DFT results

Compound, Symmetry, experiment, Method, Result
BiSbSe₄, #12, -, r2SCAN+rVV10, volume 27.4 Å³/atom
CaCO3, P21, "CaCO3 (calcite, R-3c): formation enthalpy = -1206.9 kJ/mol", r2SCAN, enthalpy of formation -2.41 eV atom⁻¹
Hf5B2, I4/mmm, -, r2SCAN, magnetic moment 0.00 μB/atom
Zn₃GaN₃ (zinc gallium nitride), #62, -, r2SCAN, computed lowest direct bandgap 0.25 eV